| crystal | system | theory | remark | stable charge state across the band gap of bixbyite In<sub>2</sub>O<sub>3</sub> [e] |
|---|---|---|---|---|
| interstitial H near the interface of amorphous Al2O3 on bixbyite In2O3(001) | 2.1 Å into the bixbyite In2O3 from interface 1, bonded to 1 O at charge +1, bonded to 1 In at charge -1 | DFT (r2SCAN) | one site in one model; shallow levels aren't counted; its depth differs with its charge | 1 |